Q: What does r²SCAN give for trigonal SrPt2O6 (P-31m) (NM calculation)?
A: The density is 7.52 g/cm³, the cohesive energy is 4.49 eV/atom and the states at Fermi level is 0.988 per eV per atom.

Task: estimate the HSE result for orthorhombic Al5As2PSe3 (Pmm2).
Answer: theoretical band gap 1.95 eV

Task: estimate the G0W0@HSE06 with spin-orbit coupling result for trigonal GeAs4Te7 (P-3m1) (start: HSE06).
Answer: margin of the class by G0W0 0.09 eV and inversion energy by G0W0 (negative if inverted) 0.09 eV

Q: What does HSE give for orthorhombic Ag2GeTeS2 (Imm2)?
A: The theoretical least direct gap is 0.97 eV.

Task: estimate the r²SCAN result for the (100) surface of MgCoGa (P4122).
Answer: work function 4.38 eV

Q: What does r²SCAN give for Pd3Cu5 (Cmmm)?
A: The shear modulus is 45 GPa and the Young's modulus is 124 GPa.

Task: estimate the r²SCAN result for Sc6S5 (C2/m).
Answer: magnetic moment 0.00 μB per atom

Task: estimate the r²SCAN result for hexagonal Hf3GaC2 (P63/mmc).
Answer: formation energy -0.95 eV per atom